Computed values

At the RPBE level, the (010) surface of MgZr2N3 (space group Pnma) (slab: large) shows an adsorption energy of NH3 by RPBE of -0.46 eV.